Calculated properties

PBEsol run on orthorhombic SrAg4Ge2(100) (space group Cmmm), 11.0 Å thick film finished: electron work function = 4.0 eV
HSE06 run on TiWGe2Si2 (space group F222) finished: density of states within about 0.4 eV of the Fermi energy = 0.218 states/eV per atom
SevenNet-l3i5 (machine-learned potential) run on InGa2BAs4 (space group R3m) finished: G_VRH = 21.34 GPa, modulus of elasticity (Hill average) = 57.18 GPa, second-order elastic constant C11 = 80.74 GPa, second-order elastic constant C12 = 48.11 GPa, second-order elastic constant C13 = 38.83 GPa, second-order elastic constant C33 = 128.5 GPa
SOGGA run on tetragonal RuPt2NiAl4 (space group I4/mmm), Co atom occupying a Ni lattice site (Co_Ni), 1 of 4 replaced finished: density of states within about 0.4 eV of the Fermi energy = 0.342 states/eV per atom
vdW-DF3-opt1 run on cubic YZrZn2 (space group Fm-3m), La atom occupying an Y lattice site (La_Y), 1 of 8 replaced finished: density of states within about 0.4 eV of the Fermi energy = 0.916 states/eV per atom
LDA run on tetragonal TaV2Ga (space group P4/mmm), Sn atom occupying a Ga lattice site (Sn_Ga), 25% Sn substitution finished: density of states within about 0.4 eV of the Fermi energy = 0.916 states/eV per atom
r²SCAN run on monoclinic MoSn3S4Te4 (space group Cm), neutral antisite Mo on the Te sublattice (Mo_Te) (3-fold site), 24 atoms per supercell finished: density of states within about 0.4 eV of the Fermi energy = 0.359 states/eV per atom
SevenNet-0 (machine-learned potential) run on Rb4KH5 (space group R-3m) (remark: without LO-TO splitting) finished: highest phonon wavenumber at q = 0 (without LO–TO splitting) = 580 1/cm